DFT results

crystal  space group  theory  result
Sn2GeO6  P321  the study of doping limits (r2SCAN+rVV10, against HSE06's band edges)  n-type doping limit below the conduction-band bottom -2.03 eV; p-type doping limit above the valence-band top 1.33 eV
Ba6Ti5OS15  C222_1  the study of doping limits (r2SCAN, against HSE06's band edges)  n-type doping limit below the conduction-band bottom -0.63 eV; p-type doping limit above the valence-band top 0.57 eV
GeSi3  Pmma  the study of doping limits (r2SCAN+rVV10, against HSE06's band edges)  n-type doping limit below the conduction-band bottom -1.54 eV; p-type doping limit above the valence-band top -1.49 eV
Ag2MoO4  Fd-3m  the study of doping limits (r2SCAN, against HSE06's band edges)  n-type doping limit below the conduction-band bottom 1.63 eV
ordered Sc2Se0.5S2.5  C2/m  the study of doping limits (r2SCAN, against HSE06's band edges)  n-type doping limit below the conduction-band bottom -1.09 eV; p-type doping limit above the valence-band top 0.97 eV; lower doping limit -1.09 eV
ordered Ga0.5Al0.5N  P3m1  the study of doping limits (r2SCAN, against HSE06's band edges)  n-type doping limit below the conduction-band bottom -0.47 eV; p-type doping limit above the valence-band top 0.30 eV